Simulation summary

| Compound | Symmetry | System | Theory | Result | experiment |
|---|---|---|---|---|---|
| CsTlOF2 | P4/mmm | - | DFT-r2SCAN | crystallographic density Dx 7.14 g/cc; energy of cohesion 3.42 eV atom⁻¹ | - |
| K₃Bi₄As₃ | P3̄ | - | DFT-PBE | calculated Eg 0.80 eV | - |
| Ca₂HfTe₄ | Cmmm | - | DFT-HSE06 | calculated lowest direct bandgap 1.13 eV | - |
| NaCoSnO₄ | P4₁22 | - | DFT-r2SCAN | heat of formation -1.65 eV atom⁻¹ | - |
| B3AsS6 | R3 | - | DFT-r2SCAN | net spin moment 0.00 Bohr magnetons per atom | - |
| ReSCl | C2/m | - | DFT-PBE | net spin moment 0.00 Bohr magnetons per atom | - |
| LaCoSi | P2₁3 | - | DFT-PBE | average volume per atom 19.9 A^3/atom | - |
| Na₂LiN | Fm3̄m | - | DFT-HSE06 | calculated Eg 1.15 eV | - |
| MnReBr6 | Imm2 | - | r2SCAN+U+rVV10 | crystallographic density Dx 5.20 g/cc; E_hull (compound itself excluded from the hull) 26 meV atom⁻¹ | - |
| ordered Na₀.₂₅Li₀.₇₅N | Pmmm | spin polarization neglected | DFT-r2SCAN | calculated Eg 0.00 eV | - |
| CoI₂ | Pna2₁ | - | r2SCAN+U+rVV10 | crystallographic density Dx 4.78 g/cc; E_hull (compound itself excluded from the hull) 9 meV atom⁻¹ | CoI2 (α, P-3m1): density 5.68 g/cm³ |
| Ti₂Cu₃Al | P6₃/mmc | - | DFT-r2SCAN | net spin moment 0.52 Bohr magnetons per atom | - |
| Cs₂CuInBr₆ | I4/mmm | - | HSEsol | average volume per atom 31.5 A^3/atom | - |
| YCuBeSi₂ | I4̄m2 | - | DFT-PBE | bulk modulus B 112 GPa | - |
| Lu₃Zn₂P₃S₂ | R3m | - | r2SCAN+rVV10 | crystallographic density Dx 6.59 g/cc; E_hull (compound itself excluded from the hull) 8 meV atom⁻¹; energy of cohesion 4.86 eV atom⁻¹ | - |
| GeNCl | Pca2₁ | - | r2SCAN+D4 | calculated Eg 3.83 eV | - |